DFT results

Within r²SCAN, arsenic substituting for germanium (site 1 of 5) in Ge<sub>5</sub>Si<sub>7</sub> (space group Pm) (1 in 10) is found to have an a of 5.515 Å, a b-axis length of 3.927 Å, a unit-cell edge length c of 11.71 Å, a ⟨d⟩ from the doped site to its 4 NNs of 2.455 Å and a ΔV/V (per-atom volumes) of -0.180 %.

Within PBEsol+DMFT, the (001) CrCo<sub>2</sub> surface (space group Cmcm) (3.9 Å film) is found to have a calculated bandgap of 0.0 eV.

The (11-20) surface of SrInAlGe2 (space group P3m1) (4.4 Å film) was studied in PBEsol+D3 (remark: doubtful: it includes the strain energy of another functional's geometry), where its surface formation energy equals 0.9 J/m^2.

Within HSE06, Rb<sub>2</sub>PdCl<sub>3</sub>I (space group Amm2) is found to have a cell volume per atom of 36 A^3/atom.